cyclo[C(CHCH3)CHCH(O)CHCH] adsorbed on Ru(10-11) was studied in rev-vdW-DF2 (remark: this method missed its lab check), where its ΔE_form with CH₄, H₂O and H₂ gases as the energy reference equals 4.83 eV.
Within GGA-PBEsol, vacancy-mediated C diffusion on the O sublattice in cubic Y₂O₃ (path: the lowest for long-range travel, charge 0) (remark: a rival form or path lies close; not checked against measurements) is found to have a ΔP_min, lowest principal value of the transition-state elastic dipole tensor less the orientational average of the ground-state one (P > 0 for expansion) of 2.3 eV, a ΔP_2 (ΔP_1 ≤ ΔP_2 ≤ ΔP_3), principal values of the saddle-point elastic dipole minus the orientation-averaged ground-state dipole, positive = expansive of 8.9 eV and a maximum eigenvalue of the elastic dipole difference P_saddle − ⟨P_gs⟩, with ⟨ ⟩ the average over orientations (positive = expansive) of 14.3 eV.